In₅AsSb₄ (R3m, rhombohedral), +4.5% biaxial strain in the (0001) plane, other dimensions held | optB88-vdW | density of states within about 0.2 eV of the Fermi level: 0.097 states/eV per atom | energy relative to the unstrained cell: 37.02 meV/atom | mean in-plane stress, positive in tension: 3.308 GPa
MgScIr4 (F-43m), -1% uniaxial strain along [111] | hybrid DFT (HSE06) | volume: 16.2 Å³ per atom
AuCd5 (P21/m) | PET-OMAD-S (machine-learned potential) (remark: doubtful: it relaxed to a cell whose proportions differ from the given one's by over 8%) | volume: 19.6 Å³ per atom
Ba₃CaRu₂S₉ (P3̄m1, trigonal) | DFT (LDA) | volume: 22.2 Å³ per atom
Pb₄SSe₂Te (C2/m, monoclinic), -1.5% biaxial strain in the (001) plane | hybrid DFT (HSE06) | theoretical smallest direct gap: 0.721 eV
LaSnO₂Br (I4mm, tetragonal) | DFT (r2SCAN) | elastic constant C13: 16.60 GPa | elastic constant C33: 15.30 GPa | elastic constant C44: 24.03 GPa | Poisson's ratio (Hill average): 0.177 | longitudinal speed of sound in a polycrystal: 3.288 km/s | transverse speed of sound in a polycrystal: 2.060 km/s
Rh7Co (I4/mmm) | WC | net magnetic moment: 0.00 μB per atom
SnPb₂STe₂ (C2/m, monoclinic), Immm order | DFT (PBEsol) (remark: doubtful: it relaxed to a cell whose proportions differ from the given one's by over 8%) | energy relative to the Imm2 order: 10.50 meV/atom
Cd₃HgSe₄ (Pmm2, orthorhombic) | mBJ | hole mass (harmonic mean over directions): 0.359 m_e
C10H6Ga2F4N4 (C2/m) | rVV10 | formation energy: -0.40 eV per atom
Ga₇AlTe₂Se₆ (P3m1, trigonal) | DFT (LDA) | hole mass (harmonic mean over directions): 0.279 m_e
rorisite (CaFCl) (P4/nmm, tetragonal) | DD-r2SCANH | theoretical smallest direct gap: 9.265 eV